First-principles data

MS2 gives Mg5Sc3 in I4/mmm an electronic DOS in a window of about ±0.2 eV centered on the Fermi energy of 0.822 states/eV per atom.

PBEsol predicts that FeZn₅V₂ in No. 21 (on the lattice of V2AlZn5) (remark: doubtful) has an electronic DOS in a window of about ±0.2 eV centered on the Fermi energy of 0.804 states/eV per atom, a near-EF spin polarization of -27.17 % and a largest on-site spin moment of 2.257 Bohr magnetons.

r²SCAN+SOC gives D03-ordered triiron aluminide (+1% biaxial strain in the (001) plane) an electronic DOS in a window of about ±0.2 eV centered on the Fermi energy of 0.687 states/eV per atom, a largest on-site spin moment of 2.584 Bohr magnetons and a maximum magnitude of the site-projected orbital moment of 0.053 Bohr magnetons. Experiment gives unstrained Fe3Al (Fm-3m) an ordered moment of 1.46 μB (for Fe, Fe II site, average).

HSE12s gives PdNiGe in P4/nmm (-0.75% biaxial strain in the (110) plane) an electronic DOS in a window of about ±0.2 eV centered on the Fermi energy of 0.128 states/eV per atom, an elastic strain energy of 1.613 meV per atom and an avg. in-plane stress (+ = tension) of -2.683 GPa.

HSE06 predicts that AgRuBa₂C in No. 123 (remark: doubtful) has an electronic DOS in a window of about ±0.2 eV centered on the Fermi energy of 0.322 states/eV per atom.

MS0 predicts that MgZr2Rh in P4mm has an electronic DOS in a window of about ±0.2 eV centered on the Fermi energy of 0.493 states/eV per atom and a mean Fermi velocity ⟨vF⟩ of 3.923 10⁵ m/s.

PBEsol gives AgCoV₄ in No. 123 an electronic DOS in a window of about ±0.2 eV centered on the Fermi energy of 1.107 states/eV per atom.

r²SCAN gives ordered W₀.₅Mo₀.₅Ge₂ in No. 65 an electronic DOS in a window of about ±0.2 eV centered on the Fermi energy of 0.185 states/eV per atom, an isotropically averaged Drude plasma energy of 2.383 eV and a (ρλ)_avg over directions of 53.90 10⁻¹⁶ Ω m².

LDA gives Zr3AgAl3Si2 in P-62m an electronic DOS in a window of about ±0.2 eV centered on the Fermi energy of 0.681 states/eV per atom.

PBEsol gives CuNi4Al5 in P4/mmm an electronic DOS in a window of about ±0.2 eV centered on the Fermi energy of 0.381 states/eV per atom, a Hill-averaged shear modulus GH of 73.94 GPa, a Young's modulus (Voigt–Reuss–Hill average) of 192.9 GPa, a c11 of 203.9 GPa, a c12 of 146.7 GPa and a c13 of 140.8 GPa.

HISS+SOC predicts that V₂NP in No. 194 has an electronic DOS in a window of about ±0.2 eV centered on the Fermi energy of 0.349 states/eV per atom.

PBEsol gives Cu₄BaAs₂ in No. 65 (on the lattice of BaCu4P2) an electronic DOS in a window of about ±0.2 eV centered on the Fermi energy of 0.368 states/eV per atom.